Computed values

crystal, space group, case, theory, result
SiC3, "P-4m2, tetragonal", -, LDA, lowest optical phonon frequency at Γ (imaginary shown as negative) 476.7 1/cm; average high-frequency dielectric constant 7.084; direction-averaged n(0) 2.662
dhcp aluminium, -, +3% biaxial strain in the (0001) plane, PBE+D3(BJ), lowest optical phonon frequency at Γ (imaginary shown as negative) 96.29 1/cm
Ba3Al2Pb2, "Immm, orthorhombic", -, vdW-DF-C09, lowest optical phonon frequency at Γ (imaginary shown as negative) 33.11 1/cm
PbSbCl, "P3m1, trigonal", -, PBEsol, lowest optical phonon frequency at Γ (imaginary shown as negative) 23.77 1/cm
TaAl5C4Si2, "P-3m1, trigonal", -, PET-OMat-S (machine-learned potential), lowest optical phonon frequency at Γ (imaginary shown as negative) 34.81 1/cm
InBSb2, "R3m, rhombohedral", -, MACE-MPA-0 (machine-learned potential), lowest optical phonon frequency at Γ (imaginary shown as negative) 52.98 1/cm
potassium chloropalladite, "P4/mmm, tetragonal", -0.75% biaxial strain in the (001) plane, PBEsol, lowest optical phonon frequency at Γ (imaginary shown as negative) 79.63 1/cm
FeCo3PtNi3, "P-4m2, tetragonal", -, EAM (force field), lowest optical phonon frequency at Γ (imaginary shown as negative) 115.5 1/cm
Ga6PAs2Sb3, "P3m1, trigonal", -, PBEsol, lowest optical phonon frequency at Γ (imaginary shown as negative) 32.15 1/cm
hcp Re, P63/mmc, -, r2SCAN, lowest optical phonon frequency at Γ (imaginary shown as negative) 21.23 1/cm
gallium monosulfide, -, ultrathin sheet, PET-MAD-S 1.6 (machine-learned potential), lowest optical phonon frequency at Γ (imaginary shown as negative) 69.57 1/cm
rutile tin(IV) oxide, "P42/mnm, tetragonal", +2% biaxial strain in the (001) plane, PBEsol, lowest optical phonon frequency at Γ (imaginary shown as negative) 77.77 1/cm